{"compound": "InCdTi₁₀", "space_group": "#12", "system": "[100] axis strained uniaxially by -2%", "method": "LDA", "average volume per atom [Å³ per atom]": 16.6}
{"compound": "TiHfN₂O", "space_group": "#107", "system": "+1.6% (110) biaxial strain", "method": "BLYP+U", "average volume per atom [Å³ per atom]": 16.9}
{"compound": "Lu2Ni2Al", "space_group": "Immm", "method": "SevenNet-l3i5 (machine-learned potential)", "average volume per atom [Å³ per atom]": 17.9}
{"compound": "ordered Ge₀.₅Si₃.₅C", "space_group": "#160", "system": "pressure: 6 GPa", "method": "GFN1-xTB (tight binding)", "average volume per atom [Å³ per atom]": 17.0}